First-principles data

compound  space group  system  method  remark  result
PtMo2VSe8  P2/m  -  HSE06  doubtful  maximum local spin moment 1.810 μ_B
Ni4Co3Hf2  C2/m  -0.8% (010) biaxial strain  r2SCAN  -  density of states within about 0.2 eV of the Fermi energy 0.710 states/eV per atom; spin polarisation near the Fermi level -30.32 %; maximum local spin moment 1.568 μ_B; strain energy Es 1.767 meV atom⁻¹; ⟨σ∥⟩ (tension positive) -2.678 GPa
Sc3CoSn3Ge2  P-62m  -  r2SCAN  -  enthalpy of formation -0.42 eV per atom
WCo3  P-6m2  -  PBEsol  -  net magnetization 0.92 μB/atom
Ta2AlScO8  P2  cell parameters taken from LuAlTa2O8  HSE06  -  theoretical energy gap 5.02 eV
RuSe4  C2/m  +1.5% (001) biaxial strain  r²SCAN+rVV10  -  density of states within about 0.2 eV of the Fermi energy 0.268 states/eV per atom; strain energy Es 4.345 meV atom⁻¹; ⟨σ∥⟩ (tension positive) 2.239 GPa
C4H12Br6O4Ta2  P-1  pressure: 1.5 GPa  rev-vdW-DF2  doubtful  hole effective mass mh* harmonically averaged over directions 3.220 m0
SnU  R-3m  uniaxial [0001] strain of +2.4%  MACE-MPA-0 (machine-learned potential)  -  strain energy Es 8.826 meV atom⁻¹; stress along the uniaxial loading direction (positive for tension) 4.706 GPa